Computed values

Compound & Symmetry & Method & Frequency of the highest polar LO mode [1/cm] \\
\hline
Y2CS & R-3m & r2SCAN & 535 \\
strontium dithionate (SrS2O6) & R3, rhombohedral & r2SCAN and r2SCAN+rVV10 & 1300 \\
BaSrAuP & F-43m, cubic & r2SCAN and r2SCAN+rVV10 & 221 \\
lithium titanium phosphate (LiTi2(PO4)3) & R-3c, rhombohedral & r2SCAN & 1254 \\
BiMgF5 & C2/c, monoclinic & r2SCAN & 616 \\
cubic potassium antimonide & - & r2SCAN and r2SCAN+rVV10 & 132 \\
Bi2NiAlO6 & R3, rhombohedral & r2SCAN+U and HSE06 & 650 \\
MnPtSbO6 & Pc, monoclinic & r2SCAN+U and HSE06 & 783 \\
Ba3V2O3S4 & P63, hexagonal & r2SCAN and PBEsol+U & 853 \\
SnVO4 & Cmmm & r2SCAN+U and HSE06 & 854 \\
CsZr2(AsO4)3 & R-3c, rhombohedral & r2SCAN & 995 \\
MgSbAsO6 & P-31c & r2SCAN & 755 \\
Sm3MnGaS7 & P63, hexagonal & r2SCAN and HSE06 & 398 \\
gold(I) sulfide (Au2S) & Pn-3m, cubic & r2SCAN & 399 \\
LaScGe2O7 & C2 & r2SCAN & 862 \\
monoclinic lithium boron nitride & - & r2SCAN & 1823 \\
BaBi2Al2O7 & R32, rhombohedral & r2SCAN & 961 \\
Y2Ag2Se3S & Cm, monoclinic & r2SCAN & 300 \\
Na2BaPbO4 & I-42m, tetragonal & r2SCAN & 588 \\
TiVO4 & C2/m, monoclinic & PBEsol+U & 1010 \\
LaInIrO6 & P-31c, trigonal & r2SCAN and HSE06 & 705 \\
Ho3CuSnS7 & P63, hexagonal & r2SCAN & 399 \\
Cr2ZrO8 & Pmn21, orthorhombic & r2SCAN & 1090 \\
sarcopside-type nickel(II) phosphate & P21/c, monoclinic & r2SCAN+U and HSE06 & 1163 \\
LuBiO4 & P21/c, monoclinic & r2SCAN & 679 \\
Mn3Nb6O11 & P-3m1, trigonal & r2SCAN+U and HSE06 & 689 \\
SrCoGe2O6 & C2/c & r2SCAN+U and HSE06 & 862 \\
Ag2MnSnS4 & I-4 & r2SCAN and HSE06 & 366 \\
Y2AgAuO4 & P-6m2, hexagonal & r2SCAN & 680 \\
Ba2FeInO5 & Imma, orthorhombic & r2SCAN+U and HSE06 & 770 \\
Ni4Ta2O9 & P-3c1, trigonal & r2SCAN+U and HSE06 & 786 \\
GdCuS2 & P21/c, monoclinic & r2SCAN and HSE06 & 326 \\